{"formula": "AuZn(100) (Pm-3m)/SrO(100) (Fm-3m) Schottky contact", "xc": "r2SCAN+rVV10 with HSE06 band edges", "remark": "this method failed a lab check: a barrier's change between two metals on one substrate", "Schottky barrier height for electrons [eV]": 0.917, "Schottky barrier height for holes [eV]": 3.86}
{"formula": "NbSb2(001) (C2/m)/AlN(10-10) (P63mc) Schottky contact, fit 2", "xc": "r2SCAN+rVV10 with HSE06 band edges", "remark": "this method failed a lab check: a barrier's change between two metals on one substrate", "Schottky barrier height for electrons [eV]": 2.32, "Schottky barrier height for holes [eV]": 3.32}
{"formula": "ZrSi2 contact to InAs(110)", "xc": "r2SCAN with HSE06 band edges", "remark": "this method failed a lab check: a barrier's change between two contacts on one III–V crystal; this method failed a lab check: a barrier's change between two nitrides or other such compounds on Si or Ge", "Schottky barrier height for electrons [eV]": -0.207, "Schottky barrier height for holes [eV]": 0.456}
{"formula": "R-3m Bi3Se4(0001) on P4/nmm BiOF(001)", "xc": "r2SCAN+rVV10 with HSE06 band edges", "remark": "this method failed a lab check: a barrier's change between two metals on one substrate", "Schottky barrier height for electrons [eV]": 1.75, "Schottky barrier height for holes [eV]": 2.46}
{"formula": "Ni(001) bonded to Ti-terminated PbTiO3(100)", "xc": "r2SCAN+rVV10 with HSE06 band edges", "Schottky barrier height for electrons [eV]": 0.877}
{"formula": "Cmcm TiSi2(010) on Pnma SnSe(100)", "xc": "r2SCAN+rVV10 with HSE06 band edges", "remark": "this method failed a lab check: a barrier's change between two metals on one substrate", "Schottky barrier height for electrons [eV]": -0.0665, "Schottky barrier height for holes [eV]": 1.05}
{"formula": "Ti2AlC(0001) (P63/mmc)/MgO2H2(0001) (P-3m1) Schottky contact", "xc": "r2SCAN+rVV10 with HSE06 band edges", "remark": "this method failed a lab check: a barrier's change between two metals on one substrate", "Schottky barrier height for electrons [eV]": 3.10, "Schottky barrier height for holes [eV]": 3.44}
{"formula": "Fm-3m Al(111) on F-43m CuI(111)B, fit 4", "xc": "r2SCAN+rVV10 with HSE06 band edges", "remark": "this method failed a lab check: a barrier's change between two metals on one substrate", "Schottky barrier height for electrons [eV]": 1.59, "Schottky barrier height for holes [eV]": 0.966}
{"formula": "monolayer MoSSe (S side down) on Y(10-10)", "xc": "r2SCAN+rVV10 with HSE06 band edges", "remark": "the sheet didn't stay whole; this method failed a lab check: a barrier's change between two contacts, against spectra", "Schottky barrier height for electrons [eV]": 0.758, "Schottky barrier height for holes [eV]": 1.19}
{"formula": "single-layer MoSSe (S side down)/TaC(100) interface", "xc": "r2SCAN+rVV10 with HSE06 band edges", "remark": "this method failed a lab check: a barrier's change between two contacts, against spectra", "Schottky barrier height for electrons [eV]": 0.170, "Schottky barrier height for holes [eV]": 1.78}
{"formula": "Pm-3m PrCd(110) on Fm-3m CaS(100)", "xc": "r2SCAN+rVV10 with HSE06 band edges", "remark": "this method failed a lab check: a barrier's change between two metals on one substrate; 4f levels left out", "Schottky barrier height for electrons [eV]": 0.392, "Schottky barrier height for holes [eV]": 3.00}
{"formula": "Fm-3m Al(100) on P4/nmm CaHCl(001)", "xc": "r2SCAN+rVV10 with HSE06 band edges", "remark": "this method failed a lab check: a barrier's change between two metals on one substrate", "Schottky barrier height for electrons [eV]": 1.99, "Schottky barrier height for holes [eV]": 2.93}
{"formula": "Ag2F(01-11) (P-3m1)/SrBi2O4(100) (C2/m) Schottky contact", "xc": "r2SCAN+rVV10 with HSE06 band edges", "remark": "this method failed a lab check: a barrier's change between two metals on one substrate", "Schottky barrier height for electrons [eV]": 1.87, "Schottky barrier height for holes [eV]": 1.66}
{"formula": "Fm-3m Cu(111) on P42/mnm SnO2(101), fit 2", "xc": "r2SCAN+rVV10 with HSE06 band edges", "remark": "this method failed a lab check: a barrier's change between two metals on one substrate", "Schottky barrier height for electrons [eV]": 0.0217, "Schottky barrier height for holes [eV]": 2.83, "experiment": "Cu on SnO2: Schottky barrier for electrons = 0.47 eV (298 K, photoresponse)"}
{"formula": "Ru(0001) (P63/mmc)/NaCl(100) (Fm-3m) Schottky contact, fit 2", "xc": "r2SCAN+rVV10 with HSE06 band edges", "remark": "this method failed a lab check: a barrier's change between two metals on one substrate", "Schottky barrier height for electrons [eV]": 2.67, "Schottky barrier height for holes [eV]": 4.02}
{"formula": "TiW(100) (Fd-3m) [bcc (100)]/CdCl2(0001) (R-3m) Schottky contact, fit 2", "xc": "r2SCAN+rVV10 with HSE06 band edges", "remark": "this method failed a lab check: a barrier's change between two metals on one substrate", "Schottky barrier height for electrons [eV]": 1.04, "Schottky barrier height for holes [eV]": 3.83}
{"formula": "TaN(100) (Fm-3m)/Bi12GeO20(100) (I23) Schottky contact", "xc": "r2SCAN+rVV10 with HSE06 band edges", "remark": "this method failed a lab check: a barrier's change between two metals on one substrate", "Schottky barrier height for electrons [eV]": 0.573, "Schottky barrier height for holes [eV]": 2.80}
{"formula": "Ag contact to InAs(100)", "xc": "r2SCAN with HSE06 band edges", "remark": "this method failed a lab check: a barrier's change between two contacts on one III–V crystal; this method failed a lab check: a barrier's change between two nitrides or other such compounds on Si or Ge", "Schottky barrier height for electrons [eV]": -0.361, "Schottky barrier height for holes [eV]": 0.610}
{"formula": "film of amorphous Al2O3 on GaN", "xc": "r2SCAN with hybrid band edges", "remark": "a learned potential made the glass; this method failed a lab check: barrier for electrons", "conduction band offset (Al2O3 minus GaN) [eV]": 2.53, "experiment": "the interface of GaN with Al2O3: conduction band offset = 2 eV (Al2O3's edge is the higher, ALD film, XPS)"}
{"formula": "IrO2 contact to Ge(100)", "xc": "r2SCAN with HSE06 band edges", "remark": "this method failed a lab check: a barrier's change between two nitrides or other such compounds on Si or Ge", "Schottky barrier height for electrons [eV]": 0.759, "Schottky barrier height for holes [eV]": -0.107}
{"formula": "NbGa3(112) (I4/mmm)/GaN(11-20) (P63mc) Schottky contact", "xc": "r2SCAN+rVV10 with HSE06 band edges", "remark": "this method failed a lab check: a barrier's change between two metals on one substrate", "Schottky barrier height for electrons [eV]": 1.00, "Schottky barrier height for holes [eV]": 2.20}
{"formula": "HfC contact to ZnS(001)", "xc": "r2SCAN with HSE06 band edges", "remark": "this method failed a lab check: a barrier's change between two contacts on one III–V crystal; this method failed a lab check: a barrier's change between two nitrides or other such compounds on Si or Ge", "Schottky barrier height for electrons [eV]": 0.890, "Schottky barrier height for holes [eV]": 2.47}
{"formula": "DyH2(111) (Fm-3m)/La2SiO5(10-1) (P21/c) Schottky contact", "xc": "r2SCAN+rVV10 with HSE06 band edges", "remark": "this method failed a lab check: a barrier's change between two metals on one substrate; 4f levels left out", "Schottky barrier height for electrons [eV]": 1.34, "Schottky barrier height for holes [eV]": 4.90}
{"formula": "Co2AlSi2(01-11) (P-3m1)/V2MoO8(010) (Cmm2) Schottky contact", "xc": "r2SCAN+rVV10 with HSE06 band edges", "remark": "this method failed a lab check: a barrier's change between two metals on one substrate", "Schottky barrier height for electrons [eV]": -0.126, "Schottky barrier height for holes [eV]": 2.07}
{"formula": "ScGe contact to Si(100)", "xc": "r2SCAN with HSE06 band edges", "Schottky barrier height for electrons [eV]": 0.0390, "Schottky barrier height for holes [eV]": 1.08}
{"formula": "P63/mmc Ru(0001) on P4mm BaTiO3(110)", "xc": "r2SCAN+rVV10 with HSE06 band edges", "remark": "this method failed a lab check: a barrier's change between two metals on one substrate", "Schottky barrier height for electrons [eV]": 0.0642, "Schottky barrier height for holes [eV]": 3.22}
{"formula": "Fm-3m Cu(100) on Pnma CaTiO3(010)", "xc": "r2SCAN+rVV10 with HSE06 band edges", "remark": "this method failed a lab check: a barrier's change between two metals on one substrate", "Schottky barrier height for electrons [eV]": 0.374, "Schottky barrier height for holes [eV]": 3.55}
{"formula": "Fm-3m NiSi2(111) on Fd-3m C(111), fit 2", "xc": "r2SCAN+rVV10 with HSE06 band edges", "remark": "this method failed a lab check: a barrier's change between two metals on one substrate", "Schottky barrier height for electrons [eV]": 4.27, "Schottky barrier height for holes [eV]": 1.03}
{"formula": "Pt(110) (Fm-3m)/BeS(110) (F-43m) Schottky contact", "xc": "r2SCAN+rVV10 with HSE06 band edges", "remark": "this method failed a lab check: a barrier's change between two metals on one substrate", "Schottky barrier height for electrons [eV]": 2.12, "Schottky barrier height for holes [eV]": 1.96}
{"formula": "Sc contact to BP(110)", "xc": "r2SCAN with HSE06 band edges", "remark": "this method failed a lab check: a barrier's change between two contacts on one III–V crystal; this method failed a lab check: a barrier's change between two nitrides or other such compounds on Si or Ge", "Schottky barrier height for electrons [eV]": 1.27, "Schottky barrier height for holes [eV]": 0.674}
{"formula": "P63/mmc Co(0001) on R-3m NaN3(01-12)", "xc": "r2SCAN+rVV10 with HSE06 band edges", "remark": "this method failed a lab check: a barrier's change between two metals on one substrate", "Schottky barrier height for electrons [eV]": 2.34, "Schottky barrier height for holes [eV]": 2.89}
{"formula": "Na contact to BeTe(001)", "xc": "r2SCAN with HSE06 band edges", "remark": "this method failed a lab check: a barrier's change between two contacts on one III–V crystal; this method failed a lab check: a barrier's change between two nitrides or other such compounds on Si or Ge", "Schottky barrier height for electrons [eV]": 1.14, "Schottky barrier height for holes [eV]": 1.27}